First-principles data

Q: What does PBEsol give for LaCuOTe (lanthanum copper oxytelluride) [No. 129]?
A: The hole eff. mass (directional harmonic avg.) is 0.399 m_0.

Q: What does GFN1-xTB (tight binding) give for HfSi3C4 [No. 156] (remark: doubtful)?
A: The hole eff. mass (directional harmonic avg.) is 3.570 m_0.

Q: What does PBEsol give for B2 rubidium chloride (+1% biaxial strain in the (110) plane) (remark: doubtful)?
A: The hole eff. mass (directional harmonic avg.) is 1.415 m_0.

Task: estimate the PBEsol result for Ga3PAs2 [No. 25].
Answer: hole eff. mass (directional harmonic avg.) 0.123 m_0

Task: estimate the r²SCAN+D3(BJ)-ATM result for InAl2Sb3 [No. 1] (+1.5% uniaxial strain along [001]).
Answer: hole eff. mass (directional harmonic avg.) 0.153 m_0, E_strained − E_unstrained 1.618 meV per atom and uniaxial tensile stress (negative in compression) 1.136 GPa

Task: estimate the LDA result for α-sodium disulfide [No. 189] (+1% biaxial strain in the (0001) plane).
Answer: hole eff. mass (directional harmonic avg.) 1.025 m_0

Task: estimate the r2SCAN result for ThGeO4 (thorium germanate) [No. 88] (+1.5% biaxial strain in the (001) plane) (remark: doubtful).
Answer: hole eff. mass (directional harmonic avg.) 1.740 m_0

Q: What does PBE give for ZrTi2GeO8 [No. 8] (+4.5% shear strain between [100] and [010]) (remark: doubtful)?
A: The hole eff. mass (directional harmonic avg.) is 2.627 m_0.

Task: estimate the LDA result for In6WO12 [No. 148] (+4.5% biaxial strain in the (0001) plane, other dimensions held).
Answer: hole eff. mass (directional harmonic avg.) 3.685 m_0

Experiment gives unstrained Se (trigonal, P3121) a hole mass of 1.4 m_e (density-of-states).
Q: What does LDA give for Se (selenium) [No. 152] (-1% uniaxial strain along [11-20]) (remark: doubtful: the gap is so narrow that the bands may be inverted)?
A: The hole eff. mass (directional harmonic avg.) is 0.136 m_0.

Q: What does PBE+D3(BJ) give for GaAlN2 [No. 156] (+2% uniaxial strain along [0001])?
A: The hole eff. mass (directional harmonic avg.) is 0.591 m_0.

Task: estimate the revPBE+D3 result for Bi2Sb2S3Se3 [No. 160].
Answer: hole eff. mass (directional harmonic avg.) 0.232 m_0

Q: What does PBE give for CdSc2Te4 [No. 82] (-3% uniaxial strain along [001])?
A: The hole eff. mass (directional harmonic avg.) is 1.997 m_0, the E_strained − E_unstrained is 1.220 meV per atom and the uniaxial tensile stress (negative in compression) is -0.304 GPa.

Q: What does GLLB-SC give for LiNbO3-type ZnGeO3 [R3c] (-2% biaxial strain in the (10-10) plane)?
A: The hole eff. mass (directional harmonic avg.) is 3.610 m_0.

Q: What does WC give for Ba2InSbS5 [Cmc21]?
A: The hole eff. mass (directional harmonic avg.) is 0.700 m_0.

Q: What does PBEsol give for Pb3HfZrTiO9 [No. 156] (-1% biaxial strain in the (0001) plane)?
A: The hole eff. mass (directional harmonic avg.) is 0.672 m_0, the E_strained − E_unstrained is 2.717 meV per atom and the average of the two in-plane principal stresses (tension taken as positive) is -2.953 GPa.

Q: What does PBEsol give for Zn4Se2STe [No. 6]?
A: The hole eff. mass (directional harmonic avg.) is 0.234 m_0.

Q: What does PBEsol give for Cd2SSe [No. 6] (-0.5% uniaxial strain along [100])?
A: The hole eff. mass (directional harmonic avg.) is 0.233 m_0, the E_strained − E_unstrained is 0.133 meV per atom and the uniaxial tensile stress (negative in compression) is -0.228 GPa.

Q: What does PBEsol+D3(BJ) give for tetragonal LaOCl [P4/nmm] (+1.5% biaxial strain in the (100) plane) (remark: doubtful)?
A: The hole eff. mass (directional harmonic avg.) is 1.008 m_0.

Q: What does PBE+D2 give for Ge5SiN8 [F-43m]?
A: The hole eff. mass (directional harmonic avg.) is 0.707 m_0.

Task: estimate the WC result for SnSi3O8 [No. 12] (+1% biaxial strain in the (100) plane, other dimensions held).
Answer: hole eff. mass (directional harmonic avg.) 1.365 m_0, E_strained − E_unstrained 3.563 meV per atom and average of the two in-plane principal stresses (tension taken as positive) 6.242 GPa

Task: estimate the PBE+D3(BJ) result for Cd4TeS3 [No. 215] (+2.4% uniaxial strain along [111]).
Answer: hole eff. mass (directional harmonic avg.) 0.232 m_0

Q: What does r2SCAN give for HfTi2SiO8 [C2/m]?
A: The hole eff. mass (directional harmonic avg.) is 2.296 m_0.

Q: What does r2SCAN give for LuYSc2O6 [P4/mmm] (remark: doubtful)?
A: The hole eff. mass (directional harmonic avg.) is 0.893 m_0.

Q: What does RPBE give for a freestanding sheet of WMoSe3Te?
A: The hole eff. mass (directional harmonic avg.) is 0.562 m_0.

Q: What does PBEsol give for WMoO6 [No. 4] (+3% uniaxial strain along [100], other dimensions held) (remark: doubtful)?
A: The hole eff. mass (directional harmonic avg.) is 1.722 m_0.

Task: estimate the r2SCAN result for Pb2ZrSnO6 [No. 87].
Answer: hole eff. mass (directional harmonic avg.) 0.879 m_0

Q: What does r2SCAN give for calcite calcium carbonate (+0.8% biaxial strain in the (0001) plane)?
A: The hole eff. mass (directional harmonic avg.) is 2.716 m_0, the E_strained − E_unstrained is 0.578 meV per atom and the average of the two in-plane principal stresses (tension taken as positive) is 1.130 GPa.

Task: estimate the PBE result for CdZn3O4 [No. 38] (+0.5% biaxial strain in the (001) plane) (remark: doubtful: the gap is so narrow that the bands may be inverted).
Answer: hole eff. mass (directional harmonic avg.) 0.181 m_0

Q: What does PBEsol give for BaAl2ZrO6 [No. 123] (remark: doubtful)?
A: The hole eff. mass (directional harmonic avg.) is 1.988 m_0.

Task: estimate the r2SCAN result for MoW3S6Se2 [No. 8].
Answer: hole eff. mass (directional harmonic avg.) 0.677 m_0

Task: estimate the PBE result for Al7As4Sb3 [No. 160] (+1% biaxial strain in the (0001) plane).
Answer: hole eff. mass (directional harmonic avg.) 0.232 m_0, E_strained − E_unstrained 2.029 meV per atom and average of the two in-plane principal stresses (tension taken as positive) 1.238 GPa